compound  symmetry  system  method  elastic strain energy [meV per atom]  mean biaxial stress (tension positive) [GPa]
Al2NP  P3m1  under biaxial strain of -1.5% in the (0001) plane  PET-OMat-S (machine-learned potential)  3.948  -2.864